Simulation summary

Crystal & Case & Theory & Remark & Result \\
\hline
N-incorporated SiO$_2$ on Si(001) & Si dangling bond (backed by three Si) with N in place of the Si (charge 0; 1.8 Å into the Si from the interface; nearest its centre are N at 0.0 Å, Si at 1.8 Å and Si at 1.8 Å) in a stack & PBEsol on HSE06 geometries & atoms' shifts narrowly missed their lab check; one small model of the interface & average initial-state Si 2p BE shift due to the defect for 2 atoms 3.4 Å from its center 0.01 eV; defect-induced Si 2p core-level binding energy shift (initial-state approximation, single atom at 3.7 Å from the defect centre, lower-valued of 2 groups there) -0.02 eV; initial-state contribution to the defect-induced Si 2p binding-energy shift ΔE$_B$ of an individual atom 3.7 Å from the defect center (algebraically higher of 2 distinct shifts at that distance) 0.05 eV; average initial-state Si 2p BE shift due to the defect for 2 atoms 3.8 Å from its center 0.17 eV; initial-state O 1s binding energy shift due to the defect, for a single atom 3.8 Å from the defect centre -0.01 eV; initial-state Si 2p binding energy shift due to the defect, for a single atom 3.9 Å from the defect centre 0.18 eV \\
Si$_2$N$_2$O film on the Si(001) substrate & O vacancy (charge 0; 2.8 Å into the amorphous Si2N2O from the interface; nearest its centre are Si at 1.3 Å, Si at 1.4 Å and O at 2.3 Å) in a stack & PBEsol on HSE06 geometries & atoms' shifts narrowly missed their lab check; one small model of the interface & initial-state Si 2p binding energy shift due to the defect, for a single atom 1.3 Å from the defect centre -0.05 eV; initial-state Si 2p binding energy shift due to the defect, for a single atom 1.4 Å from the defect centre 0.05 eV; initial-state O 1s binding energy shift due to the defect, for a single atom 2.3 Å from the defect centre 0.00 eV; initial-state O 1s binding energy shift due to the defect, for a single atom 2.4 Å from the defect centre 0.14 eV; initial-state N 1s binding energy shift due to the defect, for a single atom 2.5 Å from the defect centre 0.18 eV; initial-state O 1s binding energy shift due to the defect, for a single atom 2.6 Å from the defect centre -0.09 eV \\
SiO$_2$ on the basal planes of 4H-SiC & Si vacancy (charge +2; 6.4 Å into the 4H-SiC from the interface at the C face (000-1) of 4H-SiC; nearest its centre are C at 0.5 Å, C at 1.6 Å and C at 1.6 Å) in a stack & PBEsol on HSE06 geometries & atoms' shifts narrowly missed their lab check; one small model of the interface; atoms move off their sites & mean initial-state Si 2p core-level shift (CLS) in binding energy due to the defect for 3 atoms at 3.1 Å from its centre (lower in value of 2 inequivalent sets there) 0.90 eV; average initial-state Si 2p BE shift due to the defect for the 2 atoms in the higher-valued of 2 groups 3.1 Å from its center 1.27 eV; initial-state Si 2p binding energy shift due to the defect, for a single atom 3.2 Å from the defect centre 1.29 eV \\
Al$_2$O$_3$ on (0001) 4H-SiC & interstitial H (charge -1; 5.2 Å into the 4H-SiC from the interface at the Si face (0001) of 4H-SiC; nearest its centre are H at 0.0 Å, Si at 1.8 Å and Si at 1.8 Å) in a stack & PBEsol on HSE06 geometries & atoms' shifts narrowly missed their lab check; one small model of the interface & average initial-state Si 2p BE shift due to the defect for 4 atoms 1.8 Å from its center -0.43 eV; average initial-state C 1s BE shift due to the defect for 5 atoms 2.2 Å from its center -0.55 eV; initial-state C 1s binding energy shift due to the defect, for a single atom 2.3 Å from the defect centre -0.54 eV; average initial-state Si 2p BE shift due to the defect for 6 atoms 3.6 Å from its center -0.37 eV \\